Computed values

formula & system & method & remark & O 1s BE (vs. E$_{vac}$ of the adsorbate-free surface, one-point calibration to experiment) [eV] & O 1s relative binding energy (substrate line set to zero) [eV] & O 1s XPS shift due to initial-state effects, measured from the substrate's own peak [eV] & final-state contribution to the O 1s core-level shift relative to the substrate peak [eV] \\
\hline
hydroxylated monoclinic HfO2(-111), with 2.3 terminal OH and 2.3 bridging OH per nm² & surface O atom (bonded to 2 Hf, and to Ge of the adsorbate; 0.7 Å below the adsorbate-free surface's top heavy atom) beside reacted GeCl4 (split into Cl3Ge (on Hf and O) and Cl (on Hf)), coverage 0.76 per nm² & r2SCAN ΔSCF on r2SCAN+rVV10 geometries & its lab check passed, but had no case like this; other products may be lower & 535.39 & 0.19 & -0.03 & 0.22 \\